First-principles data

Br on O's site in amorphous HfO2 (mean over sites) was studied in HSE06 hybrid DFT (remark: this method failed its lab check; a learned potential made the glass; the carrier often lies away from the defect), where its (+/0) charge transition level above the VBM equals 4.58 eV, its (+/0) charge transition level below the CBM equals 1.03 eV, its (0/−) charge transition level above the VBM equals 4.55 eV, its (0/−) charge transition level below the CBM equals 1.06 eV, its (+/−) charge transition level above the VBM equals 4.57 eV and its (+/−) charge transition level below the CBM equals 1.05 eV. Within HSE06 hybrid DFT, the N interstitial in a-O-Ta (28.6 at.% Ta, balance O) (mean across sites) (remark: this method failed its lab check; a learned potential made the glass; often metastable) is found to have a (−/2−) charge transition level above the VBM of 3.35 eV and a (−/2−) charge transition level below the CBM of 1.53 eV.